Crystal  System  Theory  Remark  Result
the reaction Rh(CH2CHCH2)3* → Rh(CH2CHCH2)2* + CH2CHCH2* on Rh(100)  -  optB88-vdW//rev-vdW-DF2  the same calculation in rev-vdW-DF2 missed its lab check; the path may not begin at the reactant's pose; it probably has a faster way to split; the saddle is mainly another motion than the bond's breaking  E_TS relative to the gas-phase reactant -4.05 eV
the reaction MoO2Cl2* → MoOCl2* + O* on Mo(110) precovered with 3.6 C2H5 per nm²  1.12 nm² cell  r²SCAN+rVV10//rev-vdW-DF2  the same calculation in rev-vdW-DF2 missed its lab check on clean surfaces' barriers; the layer rearranges into a higher form than its reference, and a lower one may exist  E_TS relative to the gas-phase reactant -5.09 eV; transition-state energy relative to that on the clean surface, both referenced to the gas phase 0.12 eV
elementary step WOCl4* → WOCl3* + Cl* on tetragonal WSi2(112) (Si termination) with N(CH3)2 pre-adsorbed at 3.2 per nm²  1.24 nm² cell  RPBE//rev-vdW-DF2  the layer rearranges into a higher form than its reference, and a lower one may exist; any barrier to entering the layer is left out  E_TS relative to the gas-phase reactant 1.31 eV
CH3CH2I* → CH2CH2I* + H* on Ru(0001) precovered with 4.9 C2H5/nm²  1.02 nm² cell  r²SCAN+rVV10//rev-vdW-DF2  the same calculation in rev-vdW-DF2 missed its lab check on clean surfaces' barriers; the layer has a lower arrangement that the search missed; the barrier may be too high, as the path starts above the reactants' lowest state; the search may have missed a lower arrangement of the layer; any barrier to entering the layer is left out  E_TS relative to the gas-phase reactant 0.10 eV
H2O2* → OOH* + H* on Ir(111) precovered with 2.9 PF3/nm²  1.03 nm² cell  optB88-vdW//rev-vdW-DF2  the same calculation in rev-vdW-DF2 missed its lab check on clean surfaces' barriers; any barrier to entering the layer is left out; a reactant or product has no intact minimum; further bonds break past the saddle  E_TS relative to the gas-phase reactant -0.05 eV
the reaction TiCpCl3* → TiCl3* + (Cp)* on Al-terminated γ-TiAl(110) precovered with 7.3 CH3 per nm²  1.37 nm² cell  r²SCAN+rVV10//rev-vdW-DF2  the same calculation in rev-vdW-DF2 missed its lab check on clean surfaces' barriers; the saddle has no imaginary mode on a rigid slab; the surface itself rearranges; the energy of spin polarization is rev-vdW-DF2's; the program warned about an electronic state; counts from the reactant's rearranged layer; a lower path may have been missed; DFT didn't follow the whole path; the slab's lower magnetic state isn't used  E_TS relative to the gas-phase reactant 0.86 eV
reaction Mo(N(CH3)2)4* → Mo(N(CH3)2)3* + N(CH3)2* on Si-terminated tetragonal MoSi2(112) precovered with 4.8 I per nm²  1.65 nm² cell  optB88-vdW//rev-vdW-DF2  the same calculation in rev-vdW-DF2 missed its lab check on clean surfaces' barriers; the surface itself rearranges; the layer rearranges into a higher form than its reference, and a lower one may exist; any barrier to entering the layer is left out; only an estimate, as no saddle converged  E_TS relative to the gas-phase reactant -0.48 eV
reaction Al(iPr-amd)Cl2* → AlCl2* + iPr-amd* on Al/Cu-terminated θ-CuAl2(101)  iPr-amd: N,N'-diisopropylacetamidinate  RPBE//rev-vdW-DF2  -  E_TS relative to the gas-phase reactant 1.94 eV